{"formula": "clean (100) surface of TiN", "case": "MoCl5 adsorbed on a full inhibitor layer of 1,2-ethanedithiol (bound by ethanedithiol → C2H5S2* + ½ H2; 3.4 per nm²), slab cell with a surface area of 1.78 nm²", "xc": "rev-vdW-DF2//r2SCAN+rVV10", "remark": "not checked against measurements; it binds more strongly between the inhibitors; its electronic state is in doubt; the adsorbed precursor is ionized, so this holds only at about one per cell; the reference layer relaxed to a lower form", "molecular adsorption energy (negative if bound) [eV]": -1.49}
{"formula": "a-HfO2 (6.7 OH/nm²)", "case": "(cyclopentadienyl)trimethoxohafnium adsorbed on a full inhibitor layer of acetylacetone (enol) (bound by Hacac + OH* → C5H7O2* + H2O; 3.3 per nm²), slab cell with a surface area of 1.19 nm²", "xc": "optB88-vdW//r2SCAN+rVV10", "remark": "not checked against measurements; one patch of a glass that a learned potential made", "molecular adsorption energy (negative if bound) [eV]": -0.91}